First-principles data

Crystal  Space group  System  Theory  Remark  b(⁹¹Zr) (axial hf coupling, A∥ = a + 2b) [MHz]
monoclinic zirconium(IV) oxide  P2$_{1}$/c  $\mathrm{H_{i}}$, charge 0, spin 1/2, about C1 symmetry, nucleus: Zr with 7 O at 2.08 to 2.26 Å, 3.24 Å from the atom with the most spin  r²SCAN on HSE06 geometries  hardly checked against measurements for such a metal; this charge is never the stable one; the orbital term is left out, and may be large; the isotropic part lacks core polarization; in a test radical the isotropic part was over 25% off the all-electron value  -5.43
ordered Hf$_{0.5}$Zr$_{0.5}$O$_{2}$  Pc  $\mathrm{Al_{Hf}}$, polar orthorhombic phase, Hf and Zr in alternate (001) planes, charge 0, spin 1/2, about C1 symmetry, nucleus: Zr with 7 O at 2.01 to 2.40 Å, 2.4 Å from the atom with the most spin  PBEsol on HSE06 geometries  a lower, rearranged state exists; the isotropic part lacks core polarization  -0.52